Simulation summary

- orthorhombic bismuth trifluoride, (100) slab, slab thickness = 9.8 Å: vdW-DF3-opt1 valence band maximum below the vacuum level 7.8 eV
- triclinic CsHg2TlTeSe3 (P1): HSE06 median energy of optical transitions 4.833 eV
- monoclinic Ga3Al2P2As3 (C2): r²SCAN ΔEf -0.6 eV per atom
- orthorhombic Zn2HfO4 (Pbam), Nb_Hf, 1-in-4 replacement: r²SCAN total magnetic moment per cell 0.999 μ_B, largest local spin magnetic moment μ_spin 0.766 μ_B
- monoclinic Mg5NbO6 (C2/m): optB86b-vdW calculated bandgap 0.0 eV
- Sr4ZnIn, (110)-cut slab, approximately 8 Å thick, with Al on the outermost In sites: r²SCAN work function Φ 2.8 eV
- cubic IrRhZnSi (F-43m): GGA-PBEsol volume per atom 13 Å3/atom
- orthorhombic Ca2PtP (Amm2), (010) slab, slab thickness = 4.3 Å: GGA-PBEsol electronic density of states near the Fermi level (within about 0.2 eV) 0.725 states/eV per atom